Simulation summary

With DFT (r2SCAN), we obtain for CaMg₃Si₄O₁₂ (C2, No. 5) a total magnetic moment per atom of 0.00 Bohr magnetons per atom.

With DFT (r2SCAN), we obtain for Mg₃₁ReC₄₈ (Cm, No. 8) an enthalpy of formation of 0.15 eV/atom.